DFT results

| Formula | System | Theory | Remark | Relative energy E_rel with the polar configuration as reference [meV per 4-atom cell] |
|---|---|---|---|---|
| single SnSe sheet adopting the SnS crystal structure | at +2% strain along the zigzag axis with the other axis held, in a form with the cell's two metals shifted opposite ways, on the polar form's lattice | r2SCAN meta-GGA | not checked against measurements | 86.28 |
| single GeSe sheet adopting the SnS crystal structure | at -1% biaxial strain, in a form with the polar displacement turned along the zigzag axis, on the polar form's lattice | DFT (PBEsol) | not checked against measurements | 16.68 |